{"compound": "LaScO3 with the perovskite structure", "system": "(001) film at +2% biaxial strain, space group P21/m, pseudocubic axes a ≤ b", "method": "DFT (LDA)", "remark": "not checked against measurements", "lattice constant a [Å]": 4.073, "lattice constant b [Å]": 4.073, "lattice constant c [Å]": 3.937, "volume per formula unit [Å³]": 65.29, "mean bond angle at the anions that join octahedra [degrees]": 148.0, "largest deviation of a cell angle from 90° [degrees]": 1.3}
{"compound": "gas-phase dissociative electron attachment e⁻ + Rh(MeCp)(CO) → Rh(CO) + MeCp⁻", "method": "r²SCAN-D4//ωB97X-D3(BJ)", "remark": "not checked against measurements; a ground state's spin is unsure", "thermochemical threshold energy at 0 K [eV]": 1.53}
{"compound": "gaseous 1,2,4-triazole", "system": "N atom (bonded to H, C and N), isolated molecule", "method": "r²SCAN ΔSCF on r²SCAN+rVV10 geometries", "core-level N 1s binding energy (from the vacuum level, calibrated to one measured line) [eV]": 407.64, "core-level N 1s binding-energy shift (relative to N bonded to 3 H in gaseous NH3) [eV]": 2.12, "initial-state part of the N 1s shift (relative to N bonded to 3 H in gaseous NH3) [eV]": 3.25, "final-state (screening) part of the N 1s shift (relative to N bonded to 3 H in gaseous NH3) [eV]": -1.13}
{"compound": "amorphous Si3N4 with 4.3 NH2 and 4.3 NH per nm²", "system": "reaction N-H* + HfCp(OMe)3 → N-Hf(C5H5)(OMe)2* + MeOH (HfCp(OMe)3 = (cyclopentadienyl)trimethoxohafnium), 1.16 nm² cell", "method": "r²SCAN+rVV10", "remark": "this method missed its lab check on barriers; its edge-sharing tetrahedra may be unusually reactive; one patch of a glass that a learned potential made; the slab has a lower form", "activation barrier (from the adsorbed state) [eV]": 0.70, "transition-state energy (relative to the separated reactants) [eV]": -0.62}
{"compound": "diffusion of the Mo vacancy along the coincidence interface of tetragonal MoSi2(110) with β-Si3N4(0001)", "system": "matched at 3:1 surface cells, rotated by 29.9°, Si3N4 strained by 3.1% and 2.8%", "method": "DFT (r2SCAN)", "remark": "this method missed its lab check; an idealized interface", "segregation energy from the same defect in bulk MoSi2 (negative if bound) [eV]": -2.14}
{"compound": "dissociation of adsorbed Ru(CO) into Ru* and CO* on Ru(10-11)", "method": "r²SCAN+rVV10//rev-vdW-DF2", "remark": "the same calculation in rev-vdW-DF2 missed its lab check", "activation barrier from the adsorbed reactant [eV]": 0.20}
{"compound": "gaseous InFI2", "method": "ωB97M-V//r²SCAN+rVV10", "remark": "only r2SCAN+rVV10 has a lab check's verdict", "dimerisation energy (per dimer, negative if bound) [eV]": -2.02}
{"compound": "α-Al2O3", "space_group": "R-3c", "system": "N on O's site next to a vacancy of O, charge +2, spin 1/2, about C1 symmetry, nucleus: O with 4 Al at 1.86 to 2.03 Å, 2.5 Å from the atom with the most spin", "method": "r²SCAN on HSE06 geometries", "remark": "in a test radical the isotropic part was over 25% off the all-electron value", "isotropic ¹⁷O hyperfine coupling a [MHz]": -11.1, "axial ¹⁷O hyperfine coupling b (A∥ = a + 2b) [MHz]": -5.70}
{"compound": "gas-phase reaction Ta(OMe)5 + HF → TaF(OMe)4 + MeOH", "method": "transition-state theory on CCSD(T)//PBE0-D3(BJ)", "remark": "not checked against measurements; the reactants first form a complex; a lower saddle may have been missed; the barrier from the reactants' complex may be much higher", "log10 of the rate per molecule in s⁻¹ under 100 Pa of the co-reactant (200 °C)": 5.7, "log10 of the rate per molecule in s⁻¹ under 100 Pa of the co-reactant (300 °C)": 5.0, "log10 of the rate per molecule in s⁻¹ under 100 Pa of the co-reactant (400 °C)": 4.6}
{"compound": "Nb(110) with 7.3 F per nm² on its terrace", "system": "etch step *NbF2 + *F → NbF3(g) (the Nb is an adatom, and takes F from the terrace), 1.23 nm² cell", "method": "RPBE//r²SCAN+rVV10", "remark": "not checked against measurements; a structure isn't fully relaxed", "reaction energy (to the adsorbed product in its lowest form found) [eV]": 0.29}
{"compound": "HfO2 (amorphous) on WSe2 (monolayer)", "system": "Se atom (bonded to 3 W at 2.50 to 2.55 Å; 3.1 Å from the defect's centre; 1.7 Å into the monolayer WSe2 from the interface) at a Se vacancy (charge -1; spin moment 1 μB; 1.6 Å into the monolayer WSe2 from the interface) in a stack", "method": "HSE06 ΔSCF on HSE06+D3(BJ) geometries", "remark": "atoms' shifts narrowly missed their lab check; one small model of the interface; the mean of any spin-split line", "core-level Se 3d binding-energy shift (relative to the same atom without the defect) [eV]": -0.32}
{"compound": "ligand redistribution HfF4(g) + SiH2Cl2(g) → HfHF3(g) + SiHCl2F(g)", "method": "transition-state theory with Eckart tunneling on PW6B95-D3(BJ)//ωB97X-D3(BJ)", "remark": "not checked against measurements", "log10 of the rate constant in cm³ molecule⁻¹ s⁻¹ (100 °C, high-pressure limit)": -23.5, "log10 of the rate constant in cm³ molecule⁻¹ s⁻¹ (200 °C, high-pressure limit)": -21.7, "log10 of the rate constant in cm³ molecule⁻¹ s⁻¹ (300 °C, high-pressure limit)": -20.5, "log10 of the rate constant in cm³ molecule⁻¹ s⁻¹ (400 °C, high-pressure limit)": -19.6}